Calculated properties

* reaction Ru(C6H6)(chd)* → Ru(cyclo[CH2CHCHCHCHCH])(C6H6)* + H* on Ru(0001) precovered with 3.8 NH per nm², 1.59 nm² cell, chd: 1,3-cyclohexadiene: harmonic transition-state theory on RPBE//rev-vdW-DF2 (remark: any barrier to entering the layer is left out; may be too fast, as any rise to the separated fragments isn't counted) log10 of the probability of reaction per impinging gas molecule at 300 °C, provided the layer does not block it -18.3
* hydrogen transfer to the surface (Si3H8* → SiH3SiH2SiH2* + H*) on tetragonal MoSi2(112) with Si termination and an initial Si adatom density of 16.9 nm⁻², 1.24 nm² of surface per periodic cell: harmonic transition-state theory on RPBE//rev-vdW-DF2 (remark: the layer has a lower arrangement that the search missed; the surface itself rearranges; counts from the reactant's rearranged layer) log10 of the reactive sticking probability at 300 °C -14.4
* HCOOH(ads) → HCOO(ads) + H(ads) on Mo(110) at a Cl precoverage of 8.9 nm⁻², 1.12 nm² of surface per periodic cell: harmonic transition-state theory on optB88-vdW//rev-vdW-DF2 (remark: the same calculation in rev-vdW-DF2 missed its lab check on clean surfaces' barriers; the layer rearranges into a higher form than its reference, and a lower one may exist; any barrier to entering the layer is left out) log10 of the probability of reaction per impinging gas molecule at 300 °C, provided the layer does not block it -5.8
* reaction Rh(acac)(cod)* → Rh(CH3C(O)CHC(CH2)O)(cod)* + H* on Rh(111) precovered with 1.3 acac per nm², 1.57 nm² cell, acac: acetylacetonate, cod: 1,5-cyclooctadiene: harmonic transition-state theory on r²SCAN+rVV10//rev-vdW-DF2 (remark: the same calculation in rev-vdW-DF2 missed its lab check on clean surfaces' barriers; any barrier to entering the layer is left out; the slab's lower magnetic state isn't used; may be too fast, as any rise to the separated fragments isn't counted) log10 of the probability of reaction per impinging gas molecule at 300 °C, provided the layer does not block it 0.0
* reaction Ni(acac)2* → Ni(acac)* + acac* on Al/Ni-terminated NiAl(110) precovered with 2.4 CH3 per nm², 1.64 nm² cell, acac: acetylacetonate: harmonic transition-state theory on rev-vdW-DF2 (remark: this method missed its lab check on clean surfaces' barriers; any barrier to entering the layer is left out; only an estimate, as no saddle converged; may be too fast, as any rise to the separated fragments isn't counted) log10 of the probability of reaction per impinging gas molecule at 300 °C, provided the layer does not block it 0.0
* reaction TiCl4* → TiCl3* + Cl* on Si-terminated C54-TiSi2(111) precovered with 5.9 Cl per nm², 1.36 nm² of surface per periodic cell: harmonic transition-state theory on r²SCAN+rVV10//rev-vdW-DF2 (remark: the same calculation in rev-vdW-DF2 missed its lab check on clean surfaces' barriers; the surface itself rearranges; may be too fast, as any rise to the separated fragments isn't counted) log10 of the probability of reaction per impinging gas molecule at 300 °C, provided the layer does not block it -5.4
* the reaction Ir(EtCp)(cod)* → Ir(cod)* + (EtCp)* on Ir(111) precovered with 0.6 (EtCp) per nm², 1.61 nm² cell, cod: 1,5-cyclooctadiene: harmonic transition-state theory on r²SCAN+rVV10//rev-vdW-DF2 (remark: the same calculation in rev-vdW-DF2 missed its lab check on clean surfaces' barriers; a lower path, on which other bonds change too, may exist; any barrier to entering the layer is left out; the saddle is mainly another motion than the bond's breaking; may be too fast, as any rise to the separated fragments isn't counted) log10 of the probability of reaction per impinging gas molecule at 300 °C, provided the layer does not block it -1.3
* the reaction Cu(hfac)2* → Cu(CF3C(O)CC(CF3)O)(hfac)* + H* on Al-terminated θ-CuAl2(001) precovered with 15.9 Al per nm², 1.83 nm² cell, hfac: hexafluoroacetylacetonate: harmonic transition-state theory on r²SCAN+rVV10//rev-vdW-DF2 (remark: the same calculation in rev-vdW-DF2 missed its lab check on clean surfaces' barriers; only an estimate, as no saddle converged; may be too fast, as any rise to the separated fragments isn't counted) log10 of the reactive sticking probability at 300 °C 0.0
* reaction NiCp2* → Ni(Cp)* + (Cp)* on Ni/Si-terminated NiSi(111) precovered with 1.9 (Cp) per nm², 1.54 nm² of surface per periodic cell: harmonic transition-state theory on rev-vdW-DF2 (remark: this method missed its lab check on clean surfaces' barriers; any barrier to entering the layer is left out; DFT didn't follow the whole path; may be too fast, as any rise to the separated fragments isn't counted) log10 of the probability of reaction per impinging gas molecule at 300 °C, provided the layer does not block it -4.6
* reaction Pt(MeCp)(CH3)3* → Pt(MeCp)(CH3)2* + CH3* on Si-terminated PtSi(011) (axes b < a < c) precovered with 3.8 N(CH3)2 per nm², 1.58 nm² of surface per periodic cell: harmonic transition-state theory on RPBE//rev-vdW-DF2 (remark: may be too fast, as any rise to the separated fragments isn't counted) log10 of the probability of reaction per impinging gas molecule at 300 °C, provided the layer does not block it -23.6
* H2O* dissociation into OH* and H* on Al-terminated RuAl(100) with 20.5 preadsorbed O atoms per nm², 1.07 nm² of surface per periodic cell: harmonic transition-state theory on r²SCAN+rVV10//rev-vdW-DF2 (remark: the same calculation in rev-vdW-DF2 missed its lab check on clean surfaces' barriers; the layer has a lower arrangement that the search missed; the barrier may be too high, as the path starts above the reactants' lowest state; the surface itself rearranges; the layer rearranges into a higher form than its reference, and a lower one may exist; may include a further rebuilding of the surface) log10 of the probability of reaction per impinging gas molecule at 300 °C, provided the layer does not block it -9.6